DFT results

DFT (r2SCAN) run on ZnHfO3 in R3c finished: formation energy = -2.96 eV/atom
PBEsol+DMFT run on NbScC2 in P6_3/mmc finished: largest lasting moment of a d shell in the paramagnet = 0.071 μB, largest instantaneous moment of a d shell = 1.632 μB, mass enhancement of the quasiparticles = 1.024
RPA@r2SCAN run on iron dinitride in Pnnm finished: formation energy = 0.31 eV/atom
DFT-PBEsol run on ordered Hf0.5Ti0.5CoB3 in C2/m, (2+2) SL finished: volume = 8.5 Å³/atom
MACE-MPA-0 (machine-learned potential) run on HfTiAg2 in P21/m, 2 + 2 superlattice (remark: doubtful: it relaxed to a cell whose proportions differ from the given one's by over 8%) finished: volume = 18.9 Å³/atom
DFT (LDA) run on RhW in Pmma finished: calculated band gap = 0.00 eV [experimental value: RhW (phase not stated): band gap = 0 eV (a metal, no gap)]
DFT-PBEsol run on ordered SrNiCuSi0.5Ge0.5 in P3m1, (1+1) SL finished: formation energy = -0.38 eV/atom
DFT (r2SCAN) run on AlMoVNb in Ama2 finished: lattice constant a = 4.969 Å, lattice constant b = 6.978 Å, lattice constant c = 7.144 Å, density = 7.153 g/cm³, mean distance to the nearest neighbour = 2.546 Å, mean distance from Mo to its 14 nearest neighbours = 2.896 Å